According to r2SCAN meta-GGA, the (110) surface of Cu4AgAu3 (I4/mmm) has a specific surface energy of 1.28 J/m².
According to r2SCAN+U, CuMg20MnO24 (P2/m) has a compression modulus of 155 GPa.
At the r2SCAN+U+rVV10 level, the (-211) face of titanium(IV) fluoride (TiF4) (P1) shows a specific surface energy of 0.29 J/m².
At the r2SCAN meta-GGA level, the (120) surface of orthorhombic NaTaO3 (Pnma) shows a specific surface energy of 1.28 J/m².
At the HSEsol level, SnCd8Mg27Te36 (P-4m2) shows a computed fundamental gap including spin–orbit effects of 1.56 eV and an energy relative to competing phases of 17 meV per atom.
According to HSE06 hybrid DFT, Sc7AcGd6O14 (R-3) has a computed electronic band gap of 0.81 eV.
At the r2SCAN meta-GGA level, PtNiKGe2 (F222) shows a density of 6.75 g/cm3, an energy relative to competing phases of 77 meV per atom, a cohesive energy per atom of 4.11 eV per atom and a N(E_F) of 0.34 per eV per atom.
According to r2SCAN meta-GGA, the (110) face of niobium metal (Nb) has an adsorption energy of the undissociated H2O molecule with the r²SCAN meta-GGA of -0.60 eV.